DFT results

At the DD-PBE0 on HSE06 geometries level, interstitial H adjacent to C-site P in 4H-silicon carbide (4H polytype, charge +1, spin 1/2, on the hexagonal site of C, about Cs symmetry) (remark: this charge is never the stable one) shows a net spin on all the C atoms of 0.25 electrons, a net spin on all the H atoms of 0.36 electrons, a net spin on all the P atoms of 0.11 electrons and a net spin on all the Si atoms of 0.29 electrons.